GeSi₂O₆ (Pnma, #62) / r²SCAN / cell volume per atom 8.4 Å³ per atom
GdVAs₃₀Te₁₆Se₃₂ (Cm, #8) / r²SCAN+rVV10 / cell volume per atom 26.0 Å³ per atom
Pb₄LaTe₅ (I4/mmm, #139), (112) face / r²SCAN / surface formation energy 0.29 J/m^2
AlNbF₈ (P-1, #2) / optB86b-vdW / formation energy per atom -3.40 eV/atom
IrOsSbTeSeS (P21) / r²SCAN+rVV10 / cell volume per atom 19.1 Å³ per atom
LiCuSi₂B₁₂ (C2/m, #12) / r²SCAN / formation energy per atom -0.10 eV/atom
GaAl₄N₅ (R3m, #160) / r²SCAN+rVV10 / formation energy per atom -1.47 eV/atom
NiRu₂Al₃ (Cmmm, #65) / r²SCAN / D_calc 7.40 g/cm³ / decomposition energy (negative if stable) -16 meV per atom / crystal binding energy relative to isolated atoms 5.45 eV/atom / DOS at the Fermi level 0.22 per eV per atom
LiBaGaN₂ (P2₁/c, #14) / r²SCAN+rVV10 / magnetic moment per atom 0.00 Bohr magnetons per atom
NiGaSn (R-3m, #166) / RPA on RPBE's orbitals, for r²SCAN's lowest face / γ_RPA 1.04 J/m^2
LaMnTi₂O₆ (Pmc2₁, #26), neutral oxygen vacancy (V_O) / r²SCAN / net moment change per monovacancy (ΔM_vac) 0.00 μB
Ca₂Sn₃O₈ (C2/m, #12) / r²SCAN / self-trapping energy of the hole polaron 0.84 eV / hole polaron level depth (ε_pol − E_VBM) 1.97 eV / depth of the small hole polaron state localised on oxygen 1.97 eV